initially bare Mo(100), then modified (added Cl: 20.2 per nm²), recoil ejection of Cl from the surface, kick along the outward normal to the Cl atom, which has 1 Cl-Mo bond to the surface and lies 2.27 Å below the highest atom, 0.79 nm² cell at 0 K, one trajectory after a recoil of 5.484 eV; r2SCAN molecular dynamics; magnetic moment within the Cl's atomic spheres (at 9.64 fs): 0.01 μB; magnetic moment within the Cl's atomic spheres (at 20.11 fs): 0.00 μB; magnetic moment within the Cl's atomic spheres (at 30.98 fs): 0.01 μB; magnetic moment within the Cl's atomic spheres (at 42.61 fs): 0.05 μB; magnetic moment within the Cl's atomic spheres (at 53.04 fs): 0.07 μB; magnetic moment within the Cl's atomic spheres (at 66.41 fs): 0.09 μB
hydroxylated monoclinic HfO2(001), with 7.6 bridging OH per nm², then modified (added HCl: 5.7 per nm²), recoil ejection of Cl from the surface, kick along the outward normal to the Cl atom, which has no covalent bonds to the surface and is outermost, 1.06 nm² cell at 0 K, one trajectory after a recoil of 5.597 eV; r2SCAN molecular dynamics; magnetic moment within the Cl's atomic spheres (at 10.3 fs): 0.00 μB; magnetic moment within the Cl's atomic spheres (at 19.3 fs): 0.00 μB; magnetic moment within the Cl's atomic spheres (at 29.8 fs): 0.00 μB; magnetic moment within the Cl's atomic spheres (at 41.8 fs): 0.00 μB; magnetic moment within the Cl's atomic spheres (at 55.3 fs): 0.00 μB
Cl/Ru(0001) at a coverage of 15.9 atoms/nm², recoil ejection of Cl from the surface, kick along the outward normal to the Cl atom, which has 1 Cl-Ru bond to the surface and is outermost, 0.76 nm² cell at 0 K, one trajectory after a recoil of 3.496 eV; r2SCAN molecular dynamics; magnetic moment within the Cl's atomic spheres (at 13.69 fs): 0.02 μB; magnetic moment within the Cl's atomic spheres (at 25.8 fs): 0.09 μB; magnetic moment within the Cl's atomic spheres (at 43.33 fs): 0.30 μB; magnetic moment within the Cl's atomic spheres (at 68.72 fs): 0.38 μB; magnetic moment within the Cl's atomic spheres (at 98.86 fs): 0.46 μB; magnetic moment within the Cl's atomic spheres (at 134.59 fs): 0.53 μB